DFT results

Within PBEsol, tetragonal Ti2CoGa (P4/mmm, no. 123) is found to have an elastic stiffness c13 of 125.2 GPa, an elastic stiffness c33 of 193.5 GPa, an elastic stiffness c44 of 51.49 GPa, an isotropic Poisson ratio (VRH) of 0.345, a polycrystalline longitudinal sound velocity of 5.739 km s⁻¹ and a v_t (polycrystal) of 2.795 km s⁻¹.
Within PBEsol, tetragonal Fe5Pt3Pd2 (P4/mmm, no. 123) is found to have an elastic stiffness c13 of 162.0 GPa, an elastic stiffness c33 of 323.6 GPa, an elastic stiffness c44 of 126.1 GPa, a maximum spin magnetic moment on a single atom of 2.919 μB, an isotropic Poisson ratio (VRH) of 0.294 and a polycrystalline longitudinal sound velocity of 5.165 km s⁻¹.
Y2PtTe (R3m) was studied in PBEsol, where its elastic stiffness c13 equals 58.91 GPa, its elastic stiffness c33 equals 122.7 GPa, its elastic stiffness c44 equals 45.38 GPa, its isotropic Poisson ratio (VRH) equals 0.303, its polycrystalline longitudinal sound velocity equals 3.873 km s⁻¹ and its v_t (polycrystal) equals 2.059 km s⁻¹.
tetragonal VIr2 (I4_1/amd, no. 141) was studied in PBEsol, where its elastic stiffness c13 equals 233.1 GPa, its elastic stiffness c33 equals 520.5 GPa, its elastic stiffness c44 equals 191.0 GPa, its maximum spin magnetic moment on a single atom equals 0.123 μB, its isotropic Poisson ratio (VRH) equals 0.276 and its polycrystalline longitudinal sound velocity equals 5.649 km s⁻¹.
Within PBEsol, NiRhF6 (P312) is found to have an elastic stiffness c13 of 59.94 GPa, an elastic stiffness c33 of 131.9 GPa, an elastic stiffness c44 of 61.74 GPa, a maximum spin magnetic moment on a single atom of 1.731 μB, an isotropic Poisson ratio (VRH) of 0.263 and a polycrystalline longitudinal sound velocity of 5.109 km s⁻¹.
trigonal RhMn3Se8 (P-3m1, no. 164) was studied in rVV10, where its elastic stiffness c13 equals 30.87 GPa, its elastic stiffness c33 equals 49.21 GPa, its elastic stiffness c44 equals 14.94 GPa, its largest normal-mode wavenumber at the simulation cell's Brillouin-zone center equals 262.9 cm-1, its maximum spin magnetic moment on a single atom equals 2.986 μB and its isotropic Poisson ratio (VRH) equals 0.316.
Within PBEsol, Cr5Ir (P4/mmm) is found to have an elastic stiffness c13 of 206.1 GPa, an elastic stiffness c33 of 420.6 GPa, an elastic stiffness c44 of 129.5 GPa, a maximum spin magnetic moment on a single atom of 0.263 μB, an isotropic Poisson ratio (VRH) of 0.296 and a polycrystalline longitudinal sound velocity of 6.488 km s⁻¹.
hexagonal GdPd2Ga3 (P6/mmm, no. 191) was studied in r2SCAN, where its elastic stiffness c13 equals 84.36 GPa, its elastic stiffness c33 equals 235.5 GPa, its elastic stiffness c44 equals 57.80 GPa, its maximum spin magnetic moment on a single atom equals 7.129 μB, its isotropic Poisson ratio (VRH) equals 0.293 and its polycrystalline longitudinal sound velocity equals 4.661 km s⁻¹.
Within PBEsol, MgCdSeTe (R3m) is found to have an elastic stiffness c13 of 28.49 GPa, an elastic stiffness c33 of 65.67 GPa, an elastic stiffness c44 of 11.69 GPa, an isotropic Poisson ratio (VRH) of 0.352, a polycrystalline longitudinal sound velocity of 3.595 km s⁻¹ and a v_t (polycrystal) of 1.718 km s⁻¹.
rhombohedral PbZnTe2 (R3m, no. 160) was studied in rVV10, where its elastic stiffness c13 equals 13.90 GPa, its elastic stiffness c33 equals 28.03 GPa, its elastic stiffness c44 equals 5.92 GPa and its isotropic Poisson ratio (VRH) equals 0.317.
Within r2SCAN, hexagonal YPt2Ni3 (P6/mmm, no. 191) is found to have an elastic stiffness c13 of 103.7 GPa, an elastic stiffness c33 of 350.0 GPa, an elastic stiffness c44 of 69.26 GPa, a maximum spin magnetic moment on a single atom of 0.643 μB, an isotropic Poisson ratio (VRH) of 0.308 and a polycrystalline longitudinal sound velocity of 4.848 km s⁻¹.
HfSeH2 (R-3m) was studied in rVV10, where its elastic stiffness c13 equals 14.31 GPa, its elastic stiffness c33 equals 62.31 GPa, its elastic stiffness c44 equals 12.84 GPa and its isotropic Poisson ratio (VRH) equals 0.267.